DFT results

With PBEsol on r²SCAN geometries, we obtain for interstitial Tl in amorphous Si3N4 (q = +1 e, Fermi level in mid-gap, arithmetic mean over the global-minimum sites of the cells) (remark: not checked against measurements; a learned potential made the glass; the guest binds to a flaw of the glass in some cells; the glass settled further in some cells) a solution energy with bulk thallium as the reference state of 1.29 eV and a dissolution energy with respect to a free Tl atom of -1.09 eV.

Calculations on F_{i} in cubic PtAl2 in #225 (most favorable position, F surrounded by 2 Al and 1 Pt atoms, supplied by HF decomposition with H2 evolution) with RPBE on rescaled r²SCAN geometries (remark: not checked against measurements; a lower, broken-up form of the interstitial isn't counted) yield a solution energy without ZPE correction of 1.37 eV and an impurity solution energy after r2SCAN zero-point correction of 1.32 eV.

With r²SCAN+rVV10, we obtain for one H2 molecule in amorphous-phase Al2O3 (most favorable site in one cell, center to nearest glass atom 2.61 Å before insertion, shortest contact after insertion 2.32 Å for H–O) (remark: not checked against measurements; a learned potential made the glass) a solution energy (relative to the free gas, negative if bound) of 0.00 eV and an E_sol(with ZPE) − E_sol(without ZPE) of 0.12 eV.

Calculations on Mn on Ti's site in TiN in Fm-3m with DFT-r2SCAN (remark: not checked against measurements) yield a solution energy of Mn relative to bulk Mn and bulk Ti of 2.85 eV.

Calculations on Ru_{Ti} in hexagonal Ti2AlN in #194 with optB86b-vdW on r²SCAN geometries (remark: not checked against measurements) yield a solution energy of Ru relative to bulk Ru and bulk Ti of 2.20 eV.

Calculations on interstitial Rh in amorphous Ta40W35Si25 (relaxation started from the biggest holes in the network, averaged over sites) with RPBE on r²SCAN geometries (remark: not checked against measurements; a learned potential made the glass; the glass settled further at some sites) yield a solution energy with bulk rhodium as the reference state of -0.43 eV.

With PBE0-D3(BJ) on r²SCAN+rVV10 geometries, we obtain for one Ar atom in hydrogenated amorphous silicon carbon nitride (SiCN:H) with 21 at.% H (model composition Si46N32C26H28) (most favorable site in one cell, center to nearest glass atom 2.54 Å before insertion, shortest contact after insertion 2.57 Å for Ar–H) (remark: not checked against measurements; the glass is a bond-switching model) a solution energy (relative to the free gas, negative if bound) of -0.27 eV.

With PBEsol on r²SCAN geometries, we obtain for interstitial Ru in amorphous MgSiO3 (total cell charge 0, mean over cells of the lowest-energy site) (remark: not checked against measurements; a learned potential made the glass; the glass settled further in some cells) a solution energy with bulk ruthenium as the reference state of 4.90 eV and a dissolution energy with respect to a free Ru atom of -2.87 eV.

Calculations on F bound to the Si vacancy in orthorhombic TiSi in #62 (F coordinated by 3 Ti, vacancy formation energy included, F from HF releasing H2, removed Si referenced to elemental Si) with r²SCAN+rVV10 on rescaled r²SCAN geometries (remark: not checked against measurements) yield a solution energy without ZPE correction of 1.50 eV and an impurity solution energy after r2SCAN zero-point correction of 1.44 eV.

With PBE0-D3(BJ) on r²SCAN+rVV10 geometries, we obtain for one NO molecule in amorphous-phase SiO2 (most favorable site in one cell, center to nearest glass atom 2.97 Å before insertion, shortest contact after insertion 2.87 Å for N–O) (remark: not checked against measurements; a learned potential made the glass; the search can miss sites where the gas takes an electron or reacts) a solution energy (relative to the free gas, negative if bound) of -0.23 eV.

With DFT-r2SCAN, we obtain for F bound to the Si vacancy in cubic Ni3Si in #221 (F coordinated by 12 Ni, vacancy formation energy included, F from HF releasing H2, removed Si referenced to elemental Si) (remark: not checked against measurements; it has a very soft mode at the vacancy, so its vibrations are rough) a heat of solution with zero-point correction of 5.22 eV.

With r²SCAN+rVV10 on r²SCAN geometries, we obtain for borosilicate glass with four B for every 15 Si, containing one interstitial Ga atom (q = +2 e, Fermi level in mid-gap, arithmetic mean over the global-minimum sites of the cells) (remark: not checked against measurements; the glass is a bond-switching model) a solution energy with bulk gallium as the reference state of 4.28 eV and a dissolution energy with respect to a free Ga atom of 1.25 eV.